{"compound": "an extra Sb atom in amorphous SiO2", "system": "charge 0, mean over cells", "method": "r2SCAN", "remark": "not checked against measurements; a learned potential made the glass", "migration energy barrier to a distance of 10 Å, referenced to the lowest site [eV]": 1.67}
{"compound": "Ru(0001), with a full layer of H in fcc hollows", "system": "O atom (in C4H10AlO; bonded to C and Al, and to Ru of the surface) of reacted AlMe2(OiPr) (split into C4H10AlO (on Ru) and CH4 (with H from the slab, with no bond to the surface)), coverage 0.99 per nm²", "method": "r2SCAN ΔSCF on r2SCAN+rVV10 geometries", "remark": "its lab check passed, but had no case like this; other products may be lower", "O 1s binding energy (referenced to the Fermi level, calibrated to one measured line) [eV]": 530.71}
{"compound": "H loss from cyclo[CCHCHCHCH]* to the surface, giving cyclo[CCCHCHCH]* + H*, on Al/Co-terminated CoAl(110)", "method": "rev-vdW-DF2", "remark": "this method missed its lab check", "intrinsic activation energy of the surface step, from the adsorbed reactant [eV]": 0.43}
{"compound": "oxidation of the Ga–P bond in the GaP cluster model Ga(OH)2(H2O)-PH2 by Cl2 in aqueous solution", "system": "1 M etchant, +3 explicit H2O, multi-step oxidation", "method": "r2SCAN-D4/SMD//B3LYP-D4", "remark": "this method missed its lab check; includes the metal's uptake of water; the metal may hold too few waters", "ΔG of the reactant complex vs. separated reactants (25 °C) [kJ mol⁻¹]": -11.0, "Gibbs energy of the first intermediate relative to the separated reactants (with the bond whole and no new group other than water on the metal after the oxidant has split, 25 °C) [kJ/mol]": -203.2, "Gibbs energy of the second intermediate relative to the separated reactants (with the bond whole and no new group other than water on the metal after the oxidant has split, 25 °C) [kJ/mol]": -231.9, "Gibbs energy of the third intermediate relative to the separated reactants (with the bond whole and a new group other than water on the metal after the oxidant has split, 25 °C) [kJ/mol]": -238.0, "fourth transition-state free energy with respect to infinitely separated reactants (gallium–phosphorus bond cleavage, 25 °C) [kJ mol⁻¹]": -229.8, "G(product complex) − G(separated reactants) at 25 °C [kJ mol⁻¹]": -345.5}
{"compound": "silicon at the Σ5 (310)[001] symmetric tilt grain boundary in fcc iridium", "system": "solute concentration at the boundary of 1 atom/0.94 nm²", "method": "PBEsol", "remark": "the same calculation in r2SCAN missed its lab check", "min E_seg vs. substitutional solute in bulk Ir (E_seg < 0: segregation favored) [eV]": -0.86}
{"compound": "aqueous-phase deprotonation step [TiF(OH)3(H2O)2] → [TiF(OH)4(H2O)]⁻ + H⁺", "method": "PBE0-D3(BJ)/SMD//B3LYP-D4 with 12 explicit outer waters", "remark": "the same calculation in ωB97M-V/SMD missed its lab check; the method's mean absolute error on like measurements is 2.2 log units", "acid dissociation constant (pKa) at 25 °C": 5.1}
{"compound": "chromium-doped AlN, rocksalt phase, doping level 50% of cation sites", "system": "zero stress, one Al24Cr24N48 special quasirandom structure (SQS)", "method": "LDA", "remark": "not checked against measurements; an electronic state is unsure", "lattice constant a [angstrom]": 4.026}
{"compound": "adsorbed CFCO on Cu(111)", "method": "r2SCAN+rVV10//rev-vdW-DF2", "remark": "the same calculation in rev-vdW-DF2 missed its lab check", "formation energy relative to H2O(g), CH4(g), HF(g) and H2(g) [eV]": 5.27}
{"compound": "Si0.75Ge0.25(001)-(2×1) with H background coverage around the reaction site", "system": "reaction Si2H6(g) → SiH3* + SiH3* (dissociative adsorption) at the two atoms of one dimer (bare Si and bare Si), A = 2.41 nm² per surface cell", "method": "HSE06-D3(BJ)//r2SCAN+rVV10", "remark": "not checked against measurements; one random arrangement of the alloy", "E_ads of the unreacted molecule (negative = bound) [eV]": -0.63, "reaction energy ΔE, separated reactants → product [eV]": -2.87}
{"compound": "freestanding (011)-oriented Hf0.5Zr0.5O2 thin film 8 cation layers thick, cut from the ferroelectric orthorhombic Pca2_1 phase", "system": "alternating hafnium and zirconium planes, polar direction c, 1 by 2 cell of area 75 Å² in which the positive face gains 1 OH⁻ and the negative face gains 1 H⁺", "method": "PBEsol on r2SCAN+rVV10 geometries", "remark": "not checked against measurements; sensitive to the arrangement of H", "vacuum level of the positively polarized surface relative to the negatively polarized surface [eV]": -0.60}
{"compound": "Ru_5 cluster on α-cristobalite SiO2(101) (4.9 NH2/nm²)", "system": "most favorable lying-down configuration", "method": "r2SCAN+rVV10", "remark": "may include a change of the surface itself; the surface is metastable, as it has a lower form", "shortest Ru-Ru distance in the cluster [angstrom]": 2.19, "shortest adsorbate–N(surface) distance [angstrom]": 2.13, "net Bader charge of the cluster [e]": -0.18, "net Hirshfeld spin moment of the cluster [Bohr magnetons]": 5.8, "cluster–support adhesion energy, E_adh (gas-phase cluster fixed in the adsorbed geometry as reference, positive for binding) [eV]": 2.71}
{"compound": "As-doped wurtzite AlN (8.33% anion substitution)", "system": "relaxed lattice, Al48N44As4 simulation cell", "method": "r2SCAN+rVV10", "density [g/cc]": 3.445, "effective IR-active phonon frequency for E ⊥ c [cm-1]": 634, "effective polar phonon frequency along c [cm-1]": 560}
{"compound": "O-vacancy defect near the interface of an amorphous Al2O3 film on amorphous In3GaZn2O8", "system": "5.2 Å from interface 2 in a-Al2O3, coordinated by 3 Al", "method": "HSE06", "remark": "one site in one model", "net spin magnetic moment in charge state 0 [Bohr magnetons]": 0.00, "smallest Al-Al interatomic distance across the vacant site (charge state 0) [angstrom]": 2.66}
{"compound": "MoSi2(112) surface reaction SiH2I2* → SiH2I* + I* (tetragonal structure, Si-terminated slab, 16.9 at./nm² of preadsorbed Si)", "system": "in-plane cell area 1.24 nm²", "method": "optB88-vdW//rev-vdW-DF2", "remark": "the same calculation in rev-vdW-DF2 missed its lab check on clean surfaces' barriers; the surface itself rearranges; the layer rearranges into a lower form than its reference; the layer has a lower arrangement that the search missed; counts from the reactant's rearranged layer", "intrinsic activation energy of the surface step, from the adsorbed reactant [eV]": 0.25, "reverse activation barrier from the separately adsorbed products [eV]": 1.66}
{"compound": "gas-phase ion-pair formation e⁻ + Mo(NtBu)(NMe2)2 → Mo(NMe2)2⁻ + NtBu⁺ (rearranged) + e⁻", "method": "ωB97M-V//ωB97X-D3(BJ)", "remark": "not checked against measurements; the double hybrid and the other functionals disagree; a ground state's spin is unsure", "reaction threshold energy from thermochemistry at 0 K [eV]": 10.02}
{"compound": "parallel-stacked bilayer SnSe2 (AbC AbC)", "system": "stacking written from the bottom layer up, anion sites capitalized", "method": "r2SCAN+rVV10", "vertical distance between the nearest atomic planes of adjacent layers [angstrom]": 3.104, "interlayer shear mode frequency in the rigid-layer approximation [cm-1]": 16.4, "interlayer breathing mode frequency in the rigid-layer approximation [cm-1]": 25.8}
{"compound": "gas-phase reaction SiCl(CH3)3 + Si(OH)(OSiH3)3 → Si(CH3)3(OSi(OSiH3)3) + HCl", "system": "second reactant: a molecular model of a lone silanol; surface modeled: silica", "method": "r2SCAN-D4//ωB97X-D3(BJ)", "remark": "not checked against measurements", "enthalpy barrier at 298 K with respect to the free reactants on the singlet potential energy surface [kJ mol⁻¹]": 97.3}
{"compound": "interstitial C at the coincidence interface of Al-terminated θ-CuAl2(001) with TiN(001)", "system": "0.72 nm² of interface per solute atom, surface cell ratio 1:4, relative rotation 0°, residual TiN strain 0.3% / 0.3%", "method": "PBEsol", "remark": "the same calculation in r2SCAN missed its lab check; an idealized interface, with no sites tried inside the TiN", "solute-induced change in the work of separation per solute atom in the Rice-Wang model, solute on the CuAl2 side after fracture (negative = embrittling) [eV]": -0.08}
{"compound": "InN", "space_group": "P63mc", "system": "Se on N's site at the I2 stacking fault on (0001), charge +1", "method": "PBEsol on r2SCAN geometries", "remark": "not checked against measurements", "dopant segregation energy at the site closest to the fault plane, taken from the side of the polar fault with the lower dopant energy, negative values meaning segregation is favored [eV]": -0.020, "minimum segregation energy over sites near the planar fault, for the side of the polar fault on which the defect has the lower energy, negative if bound to the fault [eV]": -0.029}
{"compound": "gas-phase abstraction Ni(tmeda)Cl2 + OH → Ni(CH3N(CH3)CH2CHN(CH3)CH3)Cl2 + H2O", "system": "tmeda: tetramethylethylenediamine", "method": "PBE0-D3(BJ)//ωB97X-D3(BJ)", "remark": "the same calculation in ωB97M-V missed its lab check on transition metals' reaction enthalpies; spin-contaminated", "enthalpy of reaction at 298 K [kJ mol⁻¹]": -129.4}
{"compound": "amorphous In-Ga-Zn oxide (In:Ga:Zn = 4:2:3)", "system": "Zn atom (with a share of the trapped electrons; neighbours O at 1.98, 2.04 and 2.06 Å; nearest metal In at 2.61 Å; 3.67 Å from the defect) at an O vacancy holding one H (charge -1; as H on metal; the missing O was bonded to 3 In and 1 Zn; nearest metals In at 2.2 Å, In at 2.2 Å, Zn at 2.3 Å, In at 2.3 Å and Ga at 3.2 Å)", "method": "r2SCAN", "remark": "such values missed their lab check; a learned potential made the glass; it may ionize in a larger cell; metals trap two of the electrons, and in HSE06 such forms are almost never as stable as charge +1", "QCC C_Q for Zn-67 [MHz]": 13.8, "EFG asymmetry parameter η": 0.46}
{"compound": "SiHBr2* → SiBr2* + H* on the Si/Ti-terminated C54-TiSi2(131) surface (lattice parameters a < b < c)", "method": "harmonic transition-state theory on rev-vdW-DF2", "remark": "this method missed its lab check on barriers; a reactant or product has no intact minimum", "log10 k_fwd (s⁻¹) at 200 °C": 5.5, "log10 k_fwd (s⁻¹) at 300 °C": 6.8, "log10 k_fwd (s⁻¹) at 400 °C": 7.7}
{"compound": "wz-GaN with a cation-site Gd concentration of 8.33%", "system": "(0001) film, biaxial strain ε = 0%, one quasi-random cation arrangement in a Ga44Gd4N48 cell", "method": "r2SCAN+rVV10", "cell volume per cation [Å^3]": 23.65, "lattice parameter ratio c/a": 1.614, "average internal parameter u": 0.3792, "mean in-plane stress (tensile positive) [GPa]": 0.0}
{"compound": "bimolecular oxidative-addition reaction between Rh(CH2CHCH2)(CO)2(g) and SiH2Cl2(g) producing Rh(CH2CHCH2)(SiH2Cl)Cl(CO)2(g)", "method": "PBE0-D3(BJ)//ωB97X-D3(BJ)", "remark": "the same calculation in ωB97M-V missed its lab check on transition metals' reaction enthalpies; a species has a lower, rearranged form", "enthalpy of reaction at 298 K [kJ mol⁻¹]": 19.8}
{"compound": "gas-phase ion-pair formation e⁻ + Hdmap → dmap⁺ (rearranged) + H⁻ + e⁻", "system": "parent molecule: 1-dimethylamino-2-propanol, dmap: 1-dimethylamino-2-propoxyl radical", "method": "r2SCAN-D4//ωB97X-D3(BJ)", "remark": "not checked against measurements", "reaction threshold energy from thermochemistry at 0 K [eV]": 8.51}
{"compound": "the gas-phase dissociative ionization e⁻ + PhNO2 → C6H4NO2 (SMILES O=[N+]([O-])c1[c]cccc1) + H⁺ + 2 e⁻", "system": "parent molecule: nitrobenzene", "method": "B2GP-PLYP-D3(BJ)//ωB97X-D3(BJ)", "remark": "this method's mean absolute error is over its lab check's limit", "reaction threshold energy from thermochemistry at 0 K [eV]": 18.48}
{"compound": "Si0.5Ge0.5(100)-(2×1), with one H on each dimer atom", "system": "reaction Si-H* + aniline → Si-NHPh* + H2, 1.22 nm² cell", "method": "r2SCAN+rVV10", "remark": "one random arrangement of the alloy", "H-H separation at the saddle point (bond formed in the reaction) [angstrom]": 1.12, "N–Si separation at the saddle point for the bond that forms [angstrom]": 1.90, "d_TS(Si–H) of the bond cleaved in the reaction [angstrom]": 1.87, "d_TS(N–H) of the bond cleaved in the reaction [angstrom]": 1.24, "lower bound on the imaginary frequency of the transition state [cm-1]": 1425}
{"compound": "wurtzite ZnO", "space_group": "P63mc", "system": "Ag on Zn's site, charge 0, spin 1/2, about C3v symmetry, nucleus: O with 4 Zn at 1.98 to 2.00 Å, 3.17 Å from the atom with the most spin", "method": "r2SCAN on HSE06 geometries", "remark": "in a test radical the isotropic part was over 25% off the all-electron value", "a_iso(¹⁷O) [MHz]": -4.82, "b(¹⁷O) in A∥ = a + 2b [MHz]": -0.54}
{"compound": "reaction Ni(tmeda)* + O* → Ni(CH3N(CH3)CH2CHN(CH3)CH3)* + OH* on Ni(111)", "system": "tmeda: tetramethylethylenediamine", "method": "r2SCAN+rVV10//rev-vdW-DF2", "remark": "the same calculation in rev-vdW-DF2 missed its lab check; a lower minimum lies just before the saddle", "energy barrier measured from the isolated adsorbed reactants [eV]": 1.44}
{"compound": "monoclinic hafnium dioxide", "space_group": "P21/c, no. 14", "system": "C_O-Ti_Hf pair, charge +2, at a 3-fold site of O, C1 symmetry, local vibrational mode: the only one", "method": "PBEsol at r2SCAN's lattice", "remark": "its lab check passed, but had no case like this", "ν_harm [cm-1]": 898}
{"compound": "beta-silicon nitride", "system": "vanadium replacing Si, charge state -1, 2 unpaired electrons, free-carrier scattering neglected, defect concentration 1 × 10²⁰ cm⁻³, directionally averaged", "method": "HSE06 (partly with r2SCAN force constants) + T-matrix and Boltzmann transport", "remark": "the same calculation in r2SCAN missed its lab check on dopants that give free carriers; the defect's scattering is probably a little low; leaves out scattering by the defect's spin or reorientation; this method makes the pure crystal's conductivity far too high", "phononic thermal conductivity k_ph at 200 K [W/(m K)]": 121, "phononic thermal conductivity k_ph at 400 K [W/(m K)]": 67.2, "phononic thermal conductivity k_ph at 600 K [W/(m K)]": 48.4}
{"compound": "amorphous TiO2 with 4.1 OH per nm²", "system": "reaction O-H* + TiCl4 → O-TiCl3* + HCl at a full inhibitor layer of butanethiol (bound by BuSH + OH* → C4H9S* + H2O; 2.7 per nm²), less one molecule per cell,, 1.46 nm² cell", "method": "optB88-vdW//r2SCAN+rVV10", "remark": "not checked against measurements; one patch of a glass that a learned potential made", "reaction energy from the separated reactants to the adsorbed products [eV]": -0.70, "ΔE, separated reactants → separated products [eV]": -0.43}